Simulation summary

Mo2AlN [P63/mmc] (+2% biaxial strain in the (11-20) plane) was studied in r²SCAN, where its lattice strain perpendicular to the (112̄0) planes equals -1.763 %. C₁₄H₁₆N₂O₆ [P1̄] (under an applied pressure of 4 GPa) was studied in HSE06+D3(BJ), where its theoretical direct gap Eg,dir equals 2.540 eV.